DFT results

With MACE-MPA-0 (machine-learned potential), we obtain for MnRhCu6 (space group Fmmm) a bulk modulus B of 141 GPa.
With DFT-PBEsol, we obtain for barium nickel copper silicide (Ba2NiCu3Si2) (space group P3m1) a bulk modulus B of 69 GPa.